Simulation summary

Formula, System, Method, Remark, Result
Sr-doped polar orthorhombic Hf0.75Zr0.25O2 (Pca2₁) with Sr on 6.25% of cation sites and charge-compensating vacancies on 3.12% of O sites, "stress-free, one quasi-random Hf23Zr7Sr2O62 cell", DFT (LDA), -, "mean static dielectric constant at fixed strain 22.0; static dielectric constant for E ∥ a (long axis), clamped cell 19.9; ε_22^S (static) 22.7; low-frequency dielectric constant along [001], the polar axis, at constant strain 23.2"
"P21/c HfO2 with 3.12% of the cations replaced by Ba, charge-balanced by O vacancies at 1.56% site concentration", "clamped to the polar phase's (111) plane at 0% biaxial strain, in its own lowest orientation, one quasi-random Hf31BaO63 cell", DFT-PBEsol, not checked against measurements, "mean static dielectric constant at fixed strain 24.7; clamped out-of-plane static permittivity, long axis ≈55° and twofold axis ≈55° from the film normal, normal within its acute angle 20.7; ⟨ε_∞⟩ 4.91; smallest principal value of ε_r^S (static) 16.7; middle eigenvalue of the static dielectric tensor at fixed strain 22.8; greatest principal value of the static relative permittivity tensor at zero strain change 34.6"
"P21/c HfO2 with 6.25% of the cations replaced by Y, charge-balanced by O vacancies at 1.56% site concentration", "clamped to the polar phase's (111) plane at +2% biaxial strain, in its own lowest orientation, one quasi-random Hf30Y2O63 cell", DFT (LDA), not checked against measurements, "mean static dielectric constant at fixed strain 18.3; clamped out-of-plane static dielectric constant, long axis tilted ~55° and 2-fold axis ~55° from the film normal, the normal lying within the obtuse angle 18.7; ⟨ε_∞⟩ 5.07; smallest principal value of ε_r^S (static) 15.5; middle eigenvalue of the static dielectric tensor at fixed strain 19.1; greatest principal value of the static relative permittivity tensor at zero strain change 20.1"
monoclinic (P21/c) ZrO2 with Sr on 3.12% of the cation sites and compensating vacancies on 1.56% of the O sites, "clamped to the polar phase's (111) plane at +3% biaxial strain, in its own lowest orientation, one quasi-random Zr31SrO63 cell", DFT (LDA), not checked against measurements, "mean static dielectric constant at fixed strain 20.9; clamped out-of-plane static dielectric constant, long axis tilted ~55° and 2-fold axis ~55° from the film normal, the normal lying within the obtuse angle 21.2; ⟨ε_∞⟩ 5.37; smallest principal value of ε_r^S (static) 17.4; middle eigenvalue of the static dielectric tensor at fixed strain 22.0; greatest principal value of the static relative permittivity tensor at zero strain change 23.2"
"Al–Ge co-doped polar o-phase HfO2 (Pca2_1) with Al on 12.5% and Ge on 6.25% of cation sites, compensated by vacancies on 3.12% of O sites", "stress-free, one quasi-random Hf26Al4Ge2O62 cell", hybrid DFT (HSE06), the polar phase is strongly distorted, "mean static dielectric constant at fixed strain 23.1; static dielectric constant for E ∥ a (long axis), clamped cell 20.0; ε_22^S (static) 24.8; low-frequency dielectric constant along [001], the polar axis, at constant strain 24.4"
N-doped monoclinic Hf0.5Zr0.5O2 (P21/c) with N on 3.12% of anion sites and charge-compensating vacancies on 1.56% of O sites, "stress-free, one quasi-random Hf16Zr16O61N2 cell", r²SCAN+rVV10, -, mean static dielectric constant at fixed strain 18.4; smallest principal value of ε_r^S (static) 15.6; middle eigenvalue of the static dielectric tensor at fixed strain 19.3; greatest principal value of the static relative permittivity tensor at zero strain change 20.4
"P21/c ZrO2 with 6.25% of the cations replaced by Fe, charge-balanced by O vacancies at 1.56% site concentration", "stress-free, one quasi-random Zr30Fe2O63 cell", r²SCAN+rVV10, -, mean static dielectric constant at fixed strain 20.0; smallest principal value of ε_r^S (static) 16.9; middle eigenvalue of the static dielectric tensor at fixed strain 21.0; greatest principal value of the static relative permittivity tensor at zero strain change 22.2
perovskite-structured BaTiO3, "(110) film clamped to the lattice of SrRuO3, space group Amm2, pseudocubic axes a ≤ b, single domain at 0 K and fixed strain", DFT-PBEsol, "the same calculation in r2SCAN+rVV10 missed its lab check; the cell is polar, so this may be a frozen ferroelectric's response", average static permittivity ⟨ε_s⟩ 87.4; zero-frequency dielectric constant for E ⊥ film plane 41.1; static k-value in the a direction 46.5; static dielectric constant along b 46.7; c-axis static κ 169
Sr2TiO4 in the Ruddlesden-Popper structure, "(001) film clamped to the lattice of SrRuO3, space group I4/mmm, the ideal Ruddlesden-Popper cell's axes a ≤ b, single domain at 0 K and fixed strain", DFT-PBEsol, the same calculation in r2SCAN+rVV10 missed its lab check, average static permittivity ⟨ε_s⟩ 102; zero-frequency dielectric constant for E ⊥ film plane 19.1; static k-value in the a direction 143; static dielectric constant along b 143; c-axis static κ 19.1
"polar orthorhombic (Pca21) ZrO2 with Y on 12.5% of the cation sites and compensating vacancies on 3.12% of the O sites, with the dopants clustered on neighbouring sites", "stress-free, Zr28Y4O62 cell", DFT (r2SCAN), the polar phase is strongly distorted, "mean static dielectric constant at fixed strain 28.9; ⟨ε_∞⟩ 4.85; static dielectric constant for E ∥ a (long axis), clamped cell 23.2; ε_22^S (static) 28.7; low-frequency dielectric constant along [001], the polar axis, at constant strain 34.9"
t-Hf0.5Zr0.5O2:Gd (P42/nmc) with 6.25% Gd on the cation sublattice and 1.56% charge-compensating V_O on the O sublattice, "clamped to the polar phase's (111) plane at -3% biaxial strain, in its own lowest orientation, one quasi-random Hf15Zr15Gd2O63 cell", r²SCAN+rVV10, "this method missed its lab check; the tetragonal cell is distorted, and is tetragonal only on average", "mean static dielectric constant at fixed strain 26.5; strain-clamped static relative permittivity normal to the film, c axis at about 55° to the normal 26.8; smallest principal value of ε_r^S (static) 19.0; middle eigenvalue of the static dielectric tensor at fixed strain 26.9; greatest principal value of the static relative permittivity tensor at zero strain change 33.7"
"P42/nmc Zr:HfO2 (75% Zr on the cation sublattice, dopants filling adjacent (100) cation planes in sequence, indexed in the polar-phase cell)", "stress-free, Zr24Hf8O64 cell", DFT (LDA), the same calculation in r2SCAN+rVV10 missed its lab check; functionals disagree widely, mean static dielectric constant at fixed strain 43.5; smallest principal value of ε_r^S (static) 19.6; middle eigenvalue of the static dielectric tensor at fixed strain 54.9; greatest principal value of the static relative permittivity tensor at zero strain change 55.9
polar Pca2₁ HfO2 with cation-site fractions of 12.5% Ga and 12.5% Nb, "stress-free, one quasi-random Hf24Ga4Nb4O64 cell", DFT (LDA), -, "mean static dielectric constant at fixed strain 24.1; static dielectric constant for E ∥ a (long axis), clamped cell 20.2; ε_22^S (static) 26.8; low-frequency dielectric constant along [001], the polar axis, at constant strain 25.2"
monoclinic P21/c ZrO2 doped with 12.5% Ti on the cation sites, "clamped to the polar phase's (111) plane at +2% biaxial strain, in its own lowest orientation, one quasi-random Zr28Ti4O64 cell", DFT-PBEsol, not checked against measurements, "mean static dielectric constant at fixed strain 25.4; clamped out-of-plane static dielectric constant, long axis tilted ~55° and 2-fold axis ~55° from the film normal, the normal lying within the obtuse angle 26.8; ⟨ε_∞⟩ 5.75; smallest principal value of ε_r^S (static) 19.5; middle eigenvalue of the static dielectric tensor at fixed strain 28.1; greatest principal value of the static relative permittivity tensor at zero strain change 28.6"
"P21/c Hf0.5Zr0.5O2 with 12.5% of the cations replaced by Ga, charge-balanced by O vacancies at 3.12% site concentration", "clamped to the polar phase's (001) plane at -2% biaxial strain, in its own lowest orientation, one quasi-random Hf14Zr14Ga4O62 cell", DFT (LDA), not checked against measurements, "mean static dielectric constant at fixed strain 17.4; static permittivity normal to the film at fixed strain, with its long axis along the film's normal and its twofold axis in the film's plane 15.4; ⟨ε_∞⟩ 5.03; smallest principal value of ε_r^S (static) 15.2; middle eigenvalue of the static dielectric tensor at fixed strain 17.8; greatest principal value of the static relative permittivity tensor at zero strain change 19.0"
ZrO2 in the polar orthorhombic Pca2_1 phase, (001) film at 0% biaxial strain, r²SCAN+rVV10, not checked against measurements, "mean static dielectric constant at fixed strain 25.0; static relative permittivity ε_r along the film normal at constant strain 26.7; ⟨ε_∞⟩ 5.06; static dielectric constant for E ∥ a (long axis), clamped cell 21.4; ε_22^S (static) 27.0; low-frequency dielectric constant along [001], the polar axis, at constant strain 26.7"
germanium-alloyed rutile TiO2 containing 7 Ge in place of Ti per 8 formula units, "one quasi-random cell, stress-free, space group Immm, the ideal rutile cell's axes a ≤ b, single domain at 0 K and fixed strain", DFT (LDA), the same calculation in r2SCAN+rVV10 missed its lab check; undoped rutile TiO2 comes out much too soft, average static permittivity ⟨ε_s⟩ 17.9; static k-value in the a direction 19.9; static dielectric constant along b 19.9; c-axis static κ 13.9
"polar orthorhombic (Pca21) HfO2 with Ce on 12.5% of the cation sites, with the dopants filling adjacent cation planes in turn, normal to the polar phase's c axis", "stress-free, Hf28Ce4O64 cell", hybrid DFT (HSE06), -, "mean static dielectric constant at fixed strain 23.5; static dielectric constant for E ∥ a (long axis), clamped cell 20.5; ε_22^S (static) 24.7; low-frequency dielectric constant along [001], the polar axis, at constant strain 25.3"
monoclinic P21/c HfO2, "clamped to the polar phase's (011) plane at +3% biaxial strain, in its own lowest orientation", DFT-PBEsol, not checked against measurements, "mean static dielectric constant at fixed strain 20.0; static permittivity normal to the film (at fixed strain, with its long axis at about 45° to the film's normal, its twofold axis in the film's plane and the normal within its obtuse angle) 20.6; ⟨ε_∞⟩ 5.17; smallest principal value of ε_r^S (static) 16.6; middle eigenvalue of the static dielectric tensor at fixed strain 21.5; greatest principal value of the static relative permittivity tensor at zero strain change 21.9"
t-ZrO2:La (P42/nmc) with 12.5% La on the cation sublattice and 3.12% charge-compensating V_O on the O sublattice, "clamped to the polar phase's (001) plane at 0% biaxial strain, in its own lowest orientation, one quasi-random Zr28La4O62 cell", DFT (LDA), "the same calculation in r2SCAN+rVV10 missed its lab check; the tetragonal cell is distorted, and is tetragonal only on average; functionals disagree widely", "mean static dielectric constant at fixed strain 38.8; static κ normal to the film at fixed strain, in-plane fourfold axis 37.4; smallest principal value of ε_r^S (static) 25.3; middle eigenvalue of the static dielectric tensor at fixed strain 35.6; greatest principal value of the static relative permittivity tensor at zero strain change 55.5"
perovskite-type SrTiO3 incorporating 1 In on the Ti sublattice and 1 H in the interstices per 8 formula units, "lowest arrangement found, stress-free, space group P1, pseudocubic axes a ≤ b ≤ c, single domain at 0 K and fixed strain", r²SCAN+rVV10 with PBEsol's Born charges and ε∞, "this method missed its lab check; the cell is polar, so this may be a frozen ferroelectric's response; omits the quantum motion that keeps real SrTiO3 non-polar", average static permittivity ⟨ε_s⟩ 85.9; static k-value in the a direction 79.2; static dielectric constant along b 143; c-axis static κ 35.4
tetragonal (P42/nmc) ZrO2 with Si on 6.25% of the cation sites and uncompensated vacancies on 3.12% of the O sites, "stress-free, one quasi-random Zr30Si2O62 cell", DFT (r2SCAN), the same calculation in r2SCAN+rVV10 missed its lab check, mean static dielectric constant at fixed strain 45.4; smallest principal value of ε_r^S (static) 23.4; middle eigenvalue of the static dielectric tensor at fixed strain 48.5; greatest principal value of the static relative permittivity tensor at zero strain change 64.2
"P21/c HfO2 with 3.12% of the cations replaced by Sr, charge-balanced by O vacancies at 1.56% site concentration", "clamped to the polar phase's (111) plane at -1% biaxial strain, in its own lowest orientation, one quasi-random Hf31SrO63 cell", DFT-PBEsol, not checked against measurements; the monoclinic phase is strongly distorted, "mean static dielectric constant at fixed strain 22.8; clamped out-of-plane static permittivity, long axis ≈55° and twofold axis ≈55° from the film normal, normal within its acute angle 21.2; ⟨ε_∞⟩ 4.89; smallest principal value of ε_r^S (static) 16.1; middle eigenvalue of the static dielectric tensor at fixed strain 22.0; greatest principal value of the static relative permittivity tensor at zero strain change 30.4"
"P21/c ZrO2 with 6.25% of the cations replaced by Ga, charge-balanced by O vacancies at 1.56% site concentration", "clamped to the polar phase's (001) plane at -2% biaxial strain, in its own lowest orientation, one quasi-random Zr30Ga2O63 cell", DFT (LDA), not checked against measurements, "mean static dielectric constant at fixed strain 18.8; static permittivity normal to the film at fixed strain, with its long axis along the film's normal and its twofold axis in the film's plane 16.1; ⟨ε_∞⟩ 5.26; smallest principal value of ε_r^S (static) 15.8; middle eigenvalue of the static dielectric tensor at fixed strain 19.6; greatest principal value of the static relative permittivity tensor at zero strain change 20.9"
monoclinic (P21/c) ZrO2 with Al on 9.38% of the cation sites and V on 9.38% of the cation sites, "stress-free, one quasi-random Zr26Al3V3O64 cell", DFT (r2SCAN), -, mean static dielectric constant at fixed strain 21.6; smallest principal value of ε_r^S (static) 17.0; middle eigenvalue of the static dielectric tensor at fixed strain 22.9; greatest principal value of the static relative permittivity tensor at zero strain change 24.9
t-HfO2:Y (P42/nmc) with 6.25% Y on the cation sublattice and 1.56% charge-compensating V_O on the O sublattice, "stress-free, one quasi-random Hf30Y2O63 cell", hybrid DFT (HSE06), "the same calculation in r2SCAN+rVV10 missed its lab check; the tetragonal cell is distorted, and is tetragonal only on average; linear only in small fields; functionals disagree widely", mean static dielectric constant at fixed strain 36.7; smallest principal value of ε_r^S (static) 20.5; middle eigenvalue of the static dielectric tensor at fixed strain 38.4; greatest principal value of the static relative permittivity tensor at zero strain change 51.3
monoclinic (P21/c) ZrO2 with Sr on 3.12% of the cation sites and Ta on 6.25% of the cation sites, "stress-free, one quasi-random Zr29Ta2SrO64 cell", DFT-PBEsol, -, mean static dielectric constant at fixed strain 21.3; smallest principal value of ε_r^S (static) 17.2; middle eigenvalue of the static dielectric tensor at fixed strain 22.4; greatest principal value of the static relative permittivity tensor at zero strain change 24.5
"Hf0.5Zr0.5O2, tetragonal, S.G. P42/nmc", "clamped to the polar phase's (111) plane at -2% biaxial strain, in its own lowest orientation, one quasi-random Hf16Zr16O64 cell", DFT (r2SCAN), "the same calculation in r2SCAN+rVV10 missed its lab check; the tetragonal cell is distorted, and is tetragonal only on average", "mean static dielectric constant at fixed strain 23.5; strain-clamped static relative permittivity normal to the film, c axis at about 55° to the normal 19.0; smallest principal value of ε_r^S (static) 16.3; middle eigenvalue of the static dielectric tensor at fixed strain 22.2; greatest principal value of the static relative permittivity tensor at zero strain change 31.9"
tetragonal (P42/nmc) HfO2 with N on 1.56% of the anion sites and F on 1.56% of the anion sites, "stress-free, Hf32O62NF cell", r²SCAN+rVV10, this method missed its lab check; linear only in small fields; functionals disagree widely, mean static dielectric constant at fixed strain 126.2; smallest principal value of ε_r^S (static) 17.5; middle eigenvalue of the static dielectric tensor at fixed strain 111.6; greatest principal value of the static relative permittivity tensor at zero strain change 249.6
"P21/c ZrO2 with 6.25% of the cations replaced by Lu, charge-balanced by O vacancies at 1.56% site concentration", "clamped to the polar phase's (111) plane at +2% biaxial strain, in its own lowest orientation, one quasi-random Zr30Lu2O63 cell", DFT (r2SCAN), not checked against measurements, "mean static dielectric constant at fixed strain 21.2; clamped out-of-plane static dielectric constant, long axis tilted ~55° and 2-fold axis ~55° from the film normal, the normal lying within the obtuse angle 21.5; ⟨ε_∞⟩ 4.92; smallest principal value of ε_r^S (static) 17.9; middle eigenvalue of the static dielectric tensor at fixed strain 22.1; greatest principal value of the static relative permittivity tensor at zero strain change 23.4"
BaTiO3 perovskite with 2 Al on Ti sites and 1 oxygen vacancy per 8 f.u., "lowest arrangement found, stress-free, space group P4mm, pseudocubic axes a ≤ b ≤ c, single domain at 0 K and fixed strain", DFT-PBEsol, "the same calculation in r2SCAN+rVV10 missed its lab check; the cell is polar, so this may be a frozen ferroelectric's response", average static permittivity ⟨ε_s⟩ 96.9; static k-value in the a direction 132; static dielectric constant along b 132; c-axis static κ 26.0
a (100) superlattice of rutile TiO2 and SnO2, "3 and 3 cation planes in turn, stress-free, space group P2, the ideal rutile cell's axes, single domain at 0 K and fixed strain", DFT-PBEsol, "the same calculation in r2SCAN+rVV10 missed its lab check; the cell is polar, so this may be a frozen ferroelectric's response; undoped rutile TiO2 comes out much too soft", average static permittivity ⟨ε_s⟩ 30.6; static k value (out of plane) 21.9; static k-value in the a direction 21.9; static dielectric constant along b 36.9; c-axis static κ 32.8